Computed values

tetragonal Ta-Au-Cu compound TaAu2Cu in P4/mmm was studied in EAM (force field) (remark: doubtful: it relaxed to a cell whose proportions differ from the given one's by over 8%), where its shear modulus (Hill average) equals 20.49 GPa, its Young's modulus (Hill average) equals 58.23 GPa, its elastic constant C11 equals 123.6 GPa, its elastic constant C12 equals 120.1 GPa, its elastic constant C13 equals 137.2 GPa and its elastic constant C33 equals 175.5 GPa.
tetragonal Mo-Co-Cu compound MoCo2Cu in I4/mmm was studied in MACE-MPA-0 (machine-learned potential), where its shear modulus (Hill average) equals 111.9 GPa, its Young's modulus (Hill average) equals 290.5 GPa, its elastic constant C11 equals 342.4 GPa, its elastic constant C12 equals 160.6 GPa, its elastic constant C13 equals 203.1 GPa and its elastic constant C33 equals 341.6 GPa.
rhombohedral Nb-Ir-Ga compound Nb2IrGa3 in R-3m was studied in PET-OMat-S (machine-learned potential), where its shear modulus (Hill average) equals 77.86 GPa, its Young's modulus (Hill average) equals 201.4 GPa, its elastic constant C11 equals 239.8 GPa, its elastic constant C12 equals 82.32 GPa, its elastic constant C13 equals 138.7 GPa and its elastic constant C33 equals 300.0 GPa.
monoclinic Ag-Cu-Al compound Ag4CuAl3 in P2/m was studied in SevenNet-0 (machine-learned potential), where its shear modulus (Hill average) equals 12.44 GPa, its Young's modulus (Hill average) equals 35.76 GPa, its Poisson's ratio (Hill average) equals 0.437, its longitudinal speed of sound in a polycrystal equals 3.893 km/s, its transverse speed of sound in a polycrystal equals 1.301 km/s and its elastic Debye temperature equals 173.9 K.
Within EAM (force field), orthorhombic W-Co-Pt-Al compound WCo5PtAl in Amm2 is found to have a shear modulus (Hill average) of 52.98 GPa, a Young's modulus (Hill average) of 145.1 GPa, a Poisson's ratio (Hill average) of 0.370, a longitudinal speed of sound in a polycrystal of 4.729 km/s, a transverse speed of sound in a polycrystal of 2.149 km/s and an elastic Debye temperature of 309.4 K.
cubic yttrium zirconium sulfide (Y2Zr2S7) in Fd-3m was studied in PBEsol, where its shear modulus (Hill average) equals 27.03 GPa, its Young's modulus (Hill average) equals 73.17 GPa, its elastic constant C11 equals 136.2 GPa, its elastic constant C12 equals 56.59 GPa and its elastic constant C44 equals 20.77 GPa.
orthorhombic Fe-Zn compound Fe5Zn in Cmmm was studied in MACE-MPA-0 (machine-learned potential), where its shear modulus (Hill average) equals 69.71 GPa, its Young's modulus (Hill average) equals 184.3 GPa, its Poisson's ratio (Hill average) equals 0.322, its longitudinal speed of sound in a polycrystal equals 5.812 km/s, its transverse speed of sound in a polycrystal equals 2.978 km/s and its elastic Debye temperature equals 432.2 K.
Within PET-OMat-S (machine-learned potential), LaRh2Ga2 in P4/nmm is found to have a shear modulus (Hill average) of 24.53 GPa, a Young's modulus (Hill average) of 68.53 GPa, an elastic constant C11 of 152.6 GPa, an elastic constant C12 of 82.16 GPa, an elastic constant C13 of 93.48 GPa and an elastic constant C33 of 158.2 GPa.
Within PET-OMat-S+D3(BJ) (machine-learned potential), monoclinic lanthanum scandium indium nitride (LaSc6InN8) in C2/m is found to have a shear modulus (Hill average) of 114.1 GPa, a Young's modulus (Hill average) of 282.2 GPa, a Poisson's ratio (Hill average) of 0.237, a longitudinal speed of sound in a polycrystal of 7.876 km/s, a transverse speed of sound in a polycrystal of 4.624 km/s and an elastic Debye temperature of 660.0 K.
orthorhombic V-Rh-Pt compound V2Rh3Pt in Cmmm was studied in MACE-MPA-0 (machine-learned potential), where its shear modulus (Hill average) equals 113.6 GPa, its Young's modulus (Hill average) equals 293.9 GPa, its Poisson's ratio (Hill average) equals 0.294, its longitudinal speed of sound in a polycrystal equals 5.730 km/s, its transverse speed of sound in a polycrystal equals 3.097 km/s and its elastic Debye temperature equals 425.4 K.
Within PET-OMat-S (machine-learned potential), hexagonal Co-Pd compound CoPd3 in P63/mmc is found to have a shear modulus (Hill average) of 48.35 GPa, a Young's modulus (Hill average) of 131.9 GPa, an elastic constant C11 of 237.5 GPa, an elastic constant C12 of 142.1 GPa, an elastic constant C13 of 105.2 GPa and an elastic constant C33 of 277.7 GPa.
tetragonal lithium zinc aluminum oxide (LiZn2AlO4) in I-42m was studied in MACE-MPA-0 (machine-learned potential), where its shear modulus (Hill average) equals 49.77 GPa, its Young's modulus (Hill average) equals 130.4 GPa, its elastic constant C11 equals 148.0 GPa, its elastic constant C12 equals 89.90 GPa, its elastic constant C13 equals 101.6 GPa and its elastic constant C33 equals 147.1 GPa.
rhombohedral strontium selenide (Sr4Se3) in R-3m was studied in HSE06, where its shear modulus (Hill average) equals 19.44 GPa, its Young's modulus (Hill average) equals 48.76 GPa, its elastic constant C11 equals 60.62 GPa, its elastic constant C12 equals 19.51 GPa, its elastic constant C13 equals 18.57 GPa and its elastic constant C33 equals 63.10 GPa.
Within EAM (force field), trigonal Co-Pt-Ni compound Co2PtNi3 in P3m1 is found to have a shear modulus (Hill average) of 63.83 GPa, a Young's modulus (Hill average) of 171.1 GPa, an elastic constant C11 of 282.6 GPa, an elastic constant C12 of 136.9 GPa, an elastic constant C13 of 116.0 GPa and an elastic constant C33 of 300.1 GPa.
Within PBEsol, rhombohedral Mg3HgS3Te in R3m is found to have a shear modulus (Hill average) of 14.41 GPa, a Young's modulus (Hill average) of 39.49 GPa, an elastic constant C11 of 77.74 GPa, an elastic constant C12 of 40.69 GPa and an elastic constant C13 of 35.04 GPa.
Within SevenNet-l3i5 (machine-learned potential), Ta2WMoCo8 in P3m1 is found to have a shear modulus (Hill average) of 77.67 GPa, a Young's modulus (Hill average) of 211.4 GPa, an elastic constant C11 of 384.4 GPa, an elastic constant C12 of 191.1 GPa, an elastic constant C13 of 192.7 GPa and an elastic constant C33 of 360.0 GPa.
Within PET-OMat-S (machine-learned potential), cubic magnesium manganese telluride (MgMn3Te4) in P-43m (remark: not the ground state) is found to have a shear modulus (Hill average) of 11.54 GPa, a Young's modulus (Hill average) of 31.48 GPa, an elastic constant C11 of 47.54 GPa, an elastic constant C12 of 33.86 GPa, an elastic constant C44 of 16.39 GPa and a Poisson's ratio (Hill average) of 0.363.
orthorhombic Ga3InP2Sb2 in Cmm2 (lattice parameters set to InAl3P2Sb2 values) was studied in MACE-MPA-0 (machine-learned potential), where its shear modulus (Hill average) equals 27.50 GPa, its Young's modulus (Hill average) equals 71.66 GPa, its Poisson's ratio (Hill average) equals 0.303, its longitudinal speed of sound in a polycrystal equals 4.413 km/s, its transverse speed of sound in a polycrystal equals 2.346 km/s and its elastic Debye temperature equals 262.9 K.
Within PET-OMAD-S+D3(BJ) (machine-learned potential), rhombohedral Zn2HgS2Se in R3m is found to have a shear modulus (Hill average) of 21.64 GPa, a Young's modulus (Hill average) of 58.74 GPa, an elastic constant C11 of 95.44 GPa, an elastic constant C12 of 51.51 GPa, an elastic constant C13 of 48.71 GPa and an elastic constant C33 of 134.7 GPa.
cubic magnesium zirconium carbide (MgZr3C) in Pm-3m was studied in MACE-MPA-0 (machine-learned potential), where its shear modulus (Hill average) equals 56.34 GPa, its Young's modulus (Hill average) equals 144.9 GPa, its elastic constant C11 equals 180.4 GPa, its elastic constant C12 equals 78.96 GPa, its elastic constant C44 equals 60.45 GPa and its Poisson's ratio (Hill average) equals 0.286.
tetragonal strontium nickel silicide (Sr2Ni4Si3) in I-4m2 was studied in PET-OMat-S (machine-learned potential), where its shear modulus (Hill average) equals 36.09 GPa, its Young's modulus (Hill average) equals 95.00 GPa, its elastic constant C11 equals 135.0 GPa, its elastic constant C12 equals 47.33 GPa, its elastic constant C13 equals 69.59 GPa and its elastic constant C33 equals 135.8 GPa.
Within PET-MAD-S 1.6+D3(BJ) (machine-learned potential), monoclinic Au2AgK2FrSb2 in C2/m is found to have a shear modulus (Hill average) of 11.11 GPa, a Young's modulus (Hill average) of 28.78 GPa, a Poisson's ratio (Hill average) of 0.295, a longitudinal speed of sound in a polycrystal of 2.378 km/s, a transverse speed of sound in a polycrystal of 1.282 km/s and an elastic Debye temperature of 134.0 K.
Within SevenNet-l3i5 (machine-learned potential), Mg2Y3Al in P-3m1 is found to have a shear modulus (Hill average) of 15.42 GPa, a Young's modulus (Hill average) of 41.85 GPa, an elastic constant C11 of 79.46 GPa, an elastic constant C12 of 38.38 GPa, an elastic constant C13 of 28.58 GPa and an elastic constant C33 of 88.72 GPa.
Within PET-OMAD-S (machine-learned potential), rhombohedral Nb-Ru-Mo compound Nb3Ru2Mo2 in R-3m is found to have a shear modulus (Hill average) of 75.21 GPa, a Young's modulus (Hill average) of 203.2 GPa, an elastic constant C11 of 332.8 GPa, an elastic constant C12 of 176.6 GPa, an elastic constant C13 of 178.2 GPa and an elastic constant C33 of 313.7 GPa.
trigonal CaH2S2 in P-3m1 was studied in r²SCAN+rVV10, where its shear modulus (Hill average) equals 10.93 GPa, its Young's modulus (Hill average) equals 27.96 GPa, its elastic constant C11 equals 44.61 GPa, its elastic constant C12 equals 24.15 GPa and its elastic constant C13 equals 9.61 GPa.
Within MACE-MPA-0 (machine-learned potential), tetragonal tantalum silicide (Ta7Si) in I4/mmm is found to have a shear modulus (Hill average) of 38.46 GPa, a Young's modulus (Hill average) of 108.6 GPa, an elastic constant C11 of 280.7 GPa, an elastic constant C12 of 153.9 GPa, an elastic constant C13 of 191.9 GPa and an elastic constant C33 of 220.6 GPa.
monoclinic Al5P2As2Sb in C2 (lattice parameters set to Ga5P2As2Sb values) was studied in MACE-MPA-0 (machine-learned potential), where its shear modulus (Hill average) equals 37.38 GPa, its Young's modulus (Hill average) equals 96.50 GPa, its Poisson's ratio (Hill average) equals 0.291, its longitudinal speed of sound in a polycrystal equals 6.184 km/s, its transverse speed of sound in a polycrystal equals 3.358 km/s and its elastic Debye temperature equals 389.6 K.
Within PET-OMat-S (machine-learned potential), orthorhombic Mo-Co-Pt-Ni compound Mo3CoPt2Ni2 in Pmmm is found to have a shear modulus (Hill average) of 94.95 GPa, a Young's modulus (Hill average) of 250.9 GPa, a Poisson's ratio (Hill average) of 0.321, a longitudinal speed of sound in a polycrystal of 5.279 km/s, a transverse speed of sound in a polycrystal of 2.708 km/s and an elastic Debye temperature of 377.4 K.
Within PBEsol, orthorhombic Ba3SiS in Imma is found to have a shear modulus (Hill average) of 10.19 GPa, a Young's modulus (Hill average) of 27.39 GPa, a Poisson's ratio (Hill average) of 0.344, a longitudinal speed of sound in a polycrystal of 3.251 km/s and a transverse speed of sound in a polycrystal of 1.585 km/s.
rhombohedral calcium indium bromide (CaInBr3) in R3m was studied in PBEsol, where its shear modulus (Hill average) equals 7.83 GPa, its Young's modulus (Hill average) equals 20.50 GPa, its elastic constant C11 equals 29.10 GPa, its elastic constant C12 equals 12.19 GPa and its elastic constant C13 equals 13.94 GPa.
Within rVV10, orthorhombic C2H6IP in Pbca is found to have a shear modulus (Hill average) of 3.72 GPa, a Young's modulus (Hill average) of 9.87 GPa and a Poisson's ratio (Hill average) of 0.328.
tetragonal Sr4SbAsBr2 in I-4m2 was studied in PBEsol, where its shear modulus (Hill average) equals 18.48 GPa, its Young's modulus (Hill average) equals 45.77 GPa, its elastic constant C11 equals 83.21 GPa, its elastic constant C12 equals 13.04 GPa and its elastic constant C13 equals 11.59 GPa.